Simulation summary

- NaLaZr₂O₆ (Imm2, no. 44): DFT (PBEsol) unit-cell parameter a 5.782 Å, length of lattice vector b 8.056 Å, unit-cell parameter c 5.729 Å, crystal density 5.480 g/cm³, average nearest-neighbour interatomic distance 2.139 Å, d_min(La–first shell) 2.346 Å
- A15 Nb3Pt (Pm-3n), +2% uniaxial strain along [110]: PET-OMat-S (machine-learned potential) strain-induced change in total energy 4.375 meV per atom, σ_uniaxial (tensile > 0) 3.947 GPa
- Mn₄HgPb (P-6m2, no. 187): revTPSS electronic density of states near the Fermi level (within about 0.2 eV) 0.809 states/eV per atom, spin polarisation in the vicinity of the Fermi level 13.12 %, maximum local spin moment 3.595 μ_B
- KZnLaH₆ (P3m1, no. 156): DFT (PBEsol) frequency of the lowest Γ-point optical mode (negative values denote imaginary frequencies) 116.8 1/cm, mean electronic dielectric constant ε∞ 6.945
- wurtzite cadmium selenide: Stillinger-Weber (force field) single-crystal elastic constant C44 28.93 GPa; vs expt.: C44 13.15 GPa (wurtzite, single crystal, 298 K, adiabatic)
- Fe₃NiB₂ (Fmm2, no. 42), ε_biax = +2% in the (001) plane: DFT (PBEsol) electronic density of states near the Fermi level (within about 0.2 eV) 0.786 states/eV per atom, spin polarisation in the vicinity of the Fermi level -20.83 %, maximum local spin moment 1.952 μ_B
- Co₂HfWO₈ (Amm2, no. 38): DFT (PBE) (remark: not the ground state) crystal density 6.015 g/cm³, average nearest-neighbour interatomic distance 1.832 Å, unit-cell parameter a 6.621 Å, length of lattice vector b 5.932 Å, unit-cell parameter c 8.549 Å, ⟨d⟩ from the Hf site to its 4 NNs 1.962 Å
- InGaAlSb₃ (P3m1, no. 156), uniaxial [1-100] strain of +1.5%: PW91 volume per atom 32.8 A^3/atom
- B2 NiAl (Pm-3m), +0.8% biaxial strain in the (111) plane: DFT (PBEsol) electronic density of states near the Fermi level (within about 0.2 eV) 0.415 states/eV per atom, Fermi velocity averaged over the Fermi surface 7.348 10⁵ m/s, strain-induced change in total energy 1.698 meV per atom, mean in-plane stress (negative in compression) 2.990 GPa
- PdNi (Fd-3m, no. 227): EAM (force field) polycrystalline shear wave velocity 2.170 km/s, ΘD (elastic) 307.6 K
- α-NaOH (Cmcm), started as P21/m: GW (G₀W₀@PBE) computed band gap 5.62 eV
- MgCdZn₂O₄ (Amm2, no. 38): DFT (LDA) reciprocal of the direction-averaged inverse hole effective mass 0.473 m₀